Calculated properties

We ran PBE0-D3(BJ)//ωB97X-D3(BJ) on the gas-phase dissociative electron attachment e⁻ + SiF(NMe2)3 → SiF(NMe2)2 + NMe2⁻ (remark: not checked against measurements) and found that its minimum energy thermochemically required for the reaction at 0 K is 3.72 eV.

When the gas-phase dissociative electron attachment e⁻ + Ru(EtCp)(CO) → Ru(CO)⁻ + EtCp is calculated with r2SCAN-D4//ωB97X-D3(BJ) (remark: not checked against measurements), the minimum energy thermochemically required for the reaction at 0 K is 2.31 eV.

When the electron-induced heterolytic cleavage AlH(CF₃) → Al(CF₃)⁺ + H⁻ in the gas phase is calculated with ωB97M-V//ωB97X-D3(BJ) (remark: not checked against measurements), the minimum energy thermochemically required for the reaction at 0 K is 9.57 eV.

We ran B2GP-PLYP-D3(BJ)//ωB97X-D3(BJ) on the reaction Fe(CO)₂(NO)₂(g) + e⁻ → Fe(CO)₂(NO)⁺(g) + NO(g) + 2e⁻ (remark: not checked against measurements) and found that its minimum energy thermochemically required for the reaction at 0 K is 8.60 eV.

When gas-phase dissociative attachment (e + SiH₂(NSi₂H₆) → NSi₂H₆ + SiH₂⁻) is calculated with CCSD(T)//ωB97X-D3(BJ) (remark: not checked against measurements), the minimum energy thermochemically required for the reaction at 0 K is 2.68 eV.

We ran PBE0-D3(BJ)//ωB97X-D3(BJ) on the gas-phase dissociative ionization e⁻ + CHBr3 → CBr3 + H⁺ + 2 e⁻ and found that its minimum energy thermochemically required for the reaction at 0 K is 17.42 eV.

We ran PBE0-D3(BJ)//ωB97X-D3(BJ) on the gas-phase dissociative electron attachment e⁻ + TaCl4(NHMe) → TaCl4⁻ + NHMe (remark: not checked against measurements; a ground state's spin is unsure) and found that its minimum energy thermochemically required for the reaction at 0 K is 1.58 eV.

When the gas-phase dissociative electron attachment e⁻ + n-C4F9 → n-C3F7 + CF2⁻ (parent molecule: nonafluorobutyl radical) is calculated with B2GP-PLYP-D3(BJ)//ωB97X-D3(BJ) (remark: not checked against measurements), the minimum energy thermochemically required for the reaction at 0 K is 1.97 eV.

When the reaction PdOCl(g) + e⁻ → PdO(g) + Cl⁻(g) is calculated with B2GP-PLYP-D3(BJ)//ωB97X-D3(BJ) (remark: not checked against measurements), the minimum energy thermochemically required for the reaction at 0 K is -0.43 eV.

We ran PBE0-D3(BJ)//ωB97X-D3(BJ) on the gas-phase ion-pair formation e⁻ + Mo(NtBu)(OH) → Mo(OH)⁻ + NtBu⁺ (rearranged) + e⁻ (remark: not checked against measurements) and found that its minimum energy thermochemically required for the reaction at 0 K is 10.12 eV.

We ran B2GP-PLYP-D3(BJ)//ωB97X-D3(BJ) on the electron-attachment-induced fragmentation of vapor-phase NbI₃ into NbI₂⁻ and neutral I (remark: not checked against measurements; includes a large, rough spin-orbit shift) and found that its minimum energy thermochemically required for the reaction at 0 K is 1.20 eV.

We ran r2SCAN-D4//ωB97X-D3(BJ) on the gas-phase dissociative electron attachment e⁻ + GeMe3(OiPr) → GeMe3 + OiPr⁻ (remark: not checked against measurements) and found that its minimum energy thermochemically required for the reaction at 0 K is 2.15 eV.

When the gas-phase dissociative electron attachment e⁻ + GeH3(iBu) → GeH3 + iBu⁻ is calculated with PBE0-D3(BJ)//ωB97X-D3(BJ) (remark: not checked against measurements), the minimum energy thermochemically required for the reaction at 0 K is 3.17 eV.

When the reaction SbI₃(g) + e⁻ → SbI₂(g) + I⁻(g) is calculated with r2SCAN-D4//ωB97X-D3(BJ) (remark: not checked against measurements), the minimum energy thermochemically required for the reaction at 0 K is -0.98 eV.

We ran CCSD(T)//ωB97X-D3(BJ) on gas-phase dissociative attachment (e + V(SiH₃)₃ → SiH₃ + V(SiH₃)₂⁻) (remark: not checked against measurements; some of this molecule's thresholds have a large triples correction) and found that its minimum energy thermochemically required for the reaction at 0 K is -0.15 eV.

We ran PBE0-D3(BJ)//ωB97X-D3(BJ) on the gas-phase ion-pair formation e⁻ + Mo(EtCp)(CO)(NO) → Mo(EtCp)(NO)⁻ + CO⁺ + e⁻ (remark: not checked against measurements; the double hybrid and the other functionals disagree) and found that its minimum energy thermochemically required for the reaction at 0 K is 14.92 eV.